When the reaction Ti(N(CH3)2)Cl* → Ti(N(CH3)2)* + Cl* on Si/Ti-terminated C54-TiSi2(131) (axes a < b < c) is calculated with harmonic transition-state theory on optB88-vdW//rev-vdW-DF2 (remark: the same calculation in rev-vdW-DF2 missed its lab check on barriers; the saddle has no imaginary mode on a rigid slab), the decadic logarithm of the forward rate coefficient in s⁻¹ at 200 °C is -1.2, the decadic logarithm of the forward rate coefficient in s⁻¹ at 300 °C is 1.2, the decadic logarithm of the forward rate coefficient in s⁻¹ at 400 °C is 2.9 and the common logarithm of the rate constant of the back reaction in s⁻¹ per site, at 300 °C and unit coverages is 10.0.